{"compound": "clean TiN(100) surface", "system": "reaction Zr(NMe2)4 → C8H23N4Zr* + H* (by C-H scission, on the surface's metal atoms; Zr(NMe2)4 = tetrakis(dimethylamido)zirconium), lateral cell area: 1.16 nm²", "method": "r²SCAN+rVV10", "remark": "this method missed its lab check on barriers; crowded by its periodic images", "activation barrier from the adsorbed state [eV]": 0.89, "apparent barrier (transition state vs. separated reactants) [eV]": -2.29}
{"compound": "otherwise H-covered Si(001)-2×1, calculated in a cell of four dimers", "system": "reaction Cl* + H* → HCl(g) (recombinative desorption) at neighbouring atoms of two dimers in one row (Si-Cl and Si-H), 1.18 nm² slab cell", "method": "rev-vdW-DF2//r²SCAN+rVV10", "remark": "r2SCAN+rVV10 missed its lab check on barriers; a lower path may exist; the saddle may be that of another motion", "activation energy barrier (E_a) [eV]": 2.84, "reverse barrier from the adsorbed products [eV]": 0.01, "max(E_j − E_i) over all states i and later states j of the reaction path, including the desorbed state [eV]": 3.10}
{"compound": "amorphous Al2O3 with 7.2 OH/nm²", "system": "reaction ZnEt2 → ZnEt* + Et* (ZnEt2 = diethylzinc), lateral cell area: 1.11 nm²", "method": "r²SCAN+rVV10", "remark": "this method missed its lab check on barriers; a higher saddle may lie on the way; a lower path may exist; one patch of a glass that a learned potential made; other bonds change too; the slab has a lower form", "activation barrier from the adsorbed state [eV]": 1.21, "apparent barrier (transition state vs. separated reactants) [eV]": 0.09}
{"compound": "Au(111) with 0.9 Br per nm² on its terrace", "system": "etch step *Au + *Br → AuBr(g) (the Au is an adatom, and takes Br from the terrace), 1.16 nm² cell", "method": "r²SCAN+rVV10", "remark": "not checked against measurements; a higher saddle may lie on the way; another form of the site takes a further ligand with no barrier; the saddle may be that of another motion", "forward activation energy [eV]": 0.00, "reverse barrier from the adsorbed products [eV]": 0.26, "largest cumulative energy rise from any state to a later one on the reaction and desorption pathway [eV]": 2.84}
{"compound": "MgSiO3 glass", "system": "reaction Si-O + HF → Si-F + H-O of one molecule with one Si-O bond, for a representative 1.62 Å bond between the Si under attack (bound to 4 O) and the leaving-group O (bound to 1 Si and 2 Mg, at 98° and 130° to the bond)", "method": "rev-vdW-DF2 on r²SCAN+rVV10 geometries", "remark": "barely checked against measurements; a learned potential made the glass; other bonds change too; probably about 0.2 eV too low, to judge by coupled cluster on molecules; the search is unsure in glasses with a metal; the highest of 2 saddles; includes the molecule's move from another atom, where it may react more easily", "activation energy relative to the molecule's lowest-energy state next to the bond [eV]": 2.50}
{"compound": "β-Si3N4(0001) with 6.0 OH and 6.0 NH per nm², carrying the product of O-H* + MoO2(acac)2 → O-MoO2(acac)* + Hacac", "system": "reaction MoO2(acac)* + H2 → MoHO2* + Hacac, 1.50 nm² cell", "method": "rev-vdW-DF2//r²SCAN+rVV10", "remark": "not checked against measurements; the slab has a lower form", "activation barrier from the adsorbed state [eV]": 1.23, "apparent barrier (transition state vs. separated reactants) [eV]": 1.18, "ΔE_rxn (separated reactants → adsorbed products) [eV]": 0.88, "reaction energy from the separated reactants to the separated products [eV]": 1.70, "energy required to desorb the gaseous product [eV]": 0.82}
{"compound": "otherwise H-covered Si(001)-2×1, with one P atom just under the site", "system": "reaction Ge2H6(g) → GeH3* + GeH3* (dissociative adsorption) at the two atoms of one dimer (bare Si and bare Si), 2.36 nm² cell", "method": "HSE06-D3(BJ)//r²SCAN+rVV10", "remark": "r2SCAN+rVV10 missed its lab check on barriers; a lower path may exist", "activation energy from the adsorbed state [eV]": 0.71, "apparent activation energy (TS relative to the separated reactants) [eV]": 0.06, "E_a,overall (largest energy increase from any state to a later one) [eV]": 0.71}
{"compound": "Al2SiO5 glass", "system": "reaction Si-O + HF → Si-F + H-O of one molecule with one Si-O bond, for a representative 1.7 Å bond between the Si under attack (bound to 4 O) and the leaving-group O (bound to 2 Si and 1 Al, at 92° and 139° to the bond)", "method": "PBE0-D3(BJ) on r²SCAN+rVV10 geometries", "remark": "barely checked against measurements; a learned potential made the glass; other bonds change too; probably about 0.2 eV too low, to judge by coupled cluster on molecules; the search is unsure in glasses with a metal; includes the molecule's move from another atom, where it may react more easily", "activation energy relative to the molecule's lowest-energy state next to the bond [eV]": 1.38}
{"compound": "disordered RuO2 layer on Ru(0001), with 3.8 OH per nm² (a model of ruthenium's native oxide)", "system": "reaction Ru(tmm)(CO)3 → Ru(tmm)(CO)2* + CO* (and then CO leaves to the gas; Ru(tmm)(CO)3 = tricarbonyl(trimethylenemethane)ruthenium), 1.57 nm² cell", "method": "r²SCAN+rVV10", "remark": "this method missed its lab check on barriers; includes a change of the surface's moments; one patch of a glass that a learned potential made; the adsorbed molecule has a nearly broken bond", "activation barrier from the adsorbed state [eV]": 1.37}
{"compound": "otherwise H-covered Si(001)-2×1", "system": "reaction B2H6(g) → BH3* + BH3(g) (dissociative adsorption; one BH3 stays on the C atom) at the two atoms of one dimer (bare Si and bare C), 2.36 nm² cell", "method": "ωB97M-V//r²SCAN+rVV10 with a CCSD(T) cluster correction", "remark": "r2SCAN+rVV10 missed its lab check on barriers; the saddle covers only part of the step", "activation energy from the adsorbed state [eV]": 0.24, "apparent activation energy (TS relative to the separated reactants) [eV]": 0.03, "max(E_j − E_i) over all states i and later states j of the reaction path, including the desorbed state [eV]": 0.43}
{"compound": "Ru(0001), with a full layer of H in fcc hollows", "system": "reaction HfCp(NMe2)3 → Hf(C5H5)(NMe2)2* + NMe2* (HfCp(NMe2)3 = (cyclopentadienyl)tris(dimethylamido)hafnium), 1.01 nm² cell", "method": "rev-vdW-DF2//r²SCAN+rVV10", "remark": "r2SCAN+rVV10 missed its lab check on barriers; a lower path may exist; a lower, reacted state exists; crowded by its periodic images", "activation barrier from the adsorbed state [eV]": 2.06}
{"compound": "otherwise clean Si(001)-2×1, with its top layer of Ge", "system": "reaction BH* → B* + H* (decomposition of an adsorbed fragment; the group's H moves to a surface Ge atom that is two bonds from its site) bridging the two atoms of one dimer (Ge and Ge), 2.36 nm² cell", "method": "RPBE//r²SCAN+rVV10", "remark": "r2SCAN+rVV10 missed its lab check on barriers", "activation energy barrier (E_a) [eV]": 1.56}
{"compound": "OH-covered bixbyite In2O3(111), bridging OH site density 3.4 per nm²", "system": "reaction OH* + MeSO3H → O3SMe* + H2O (surface group's replacement), 1.78 nm² slab cell", "method": "ωB97M-V//r²SCAN+rVV10", "remark": "not checked against measurements; a barrierless path may exist; a higher saddle may lie on the way; a lower path may exist; the product isn't quite the equation's; the saddle covers only a later part of the step", "activation barrier relative to the start of the reaction pathway [eV]": 0.12, "apparent activation energy (TS relative to the separated reactants) [eV]": -2.27, "reverse barrier from the adsorbed products [eV]": 0.36, "max(E_j − E_i) over all states i and later states j of the reaction path, including the desorbed state [eV]": 1.00}
{"compound": "methylated a-SiO2 representing SiOCH, with surface densities of 2.8 nm⁻² for Si-CH3 and 1.4 nm⁻² for OH", "system": "reaction O-H* + SiMe3(NMe2) → O-SiMe3* + HNMe2 (SiMe3(NMe2) = (dimethylamino)trimethylsilane), lateral cell area: 1.45 nm²", "method": "ωB97M-V//r²SCAN+rVV10", "remark": "r2SCAN+rVV10 missed its lab check on barriers; one patch of a glass that a learned potential made; the slab may have a lower form", "activation barrier from the adsorbed state [eV]": 0.50, "apparent barrier (transition state vs. separated reactants) [eV]": -0.32}
{"compound": "amorphous TiO2 with 4.1 OH/nm²", "system": "reaction O-H* + RuCp2 → O-Ru(C5H5)* + CpH (RuCp2 = bis(cyclopentadienyl)ruthenium), lateral cell area: 1.46 nm²", "method": "rev-vdW-DF2//r²SCAN+rVV10", "remark": "r2SCAN+rVV10 missed its lab check on barriers; one patch of a glass that a learned potential made", "activation barrier from the adsorbed state [eV]": 1.52, "apparent barrier (transition state vs. separated reactants) [eV]": 0.59}
{"compound": "pristine MgO(100)", "system": "etch step *MgBr + HBr(g) → *MgBr-Br + H (on 1 O) (HBr splitting its H-Br bond; once the site has reacted with 1 HBr), periodic slab with a lateral area of 1.41 nm²", "method": "r²SCAN+rVV10", "remark": "not checked against measurements; a barrierless path may exist; a lower path may exist", "activation energy from the adsorbed state [eV]": 0.30, "E(TS) − E(separated reactants) [eV]": -0.42}